crystal & symmetry & case & theory & calculated minimum direct band gap [eV] \\
\hline
(11-20) Zn2HgS2Se surface & R3m, #160 & thickness t = 5.9 Å & HSE06 & 2.673 \\
(11-20) Cd3STe2 surface & P3m1, #156 & thickness t = 8.9 Å & HISS & 2.519 \\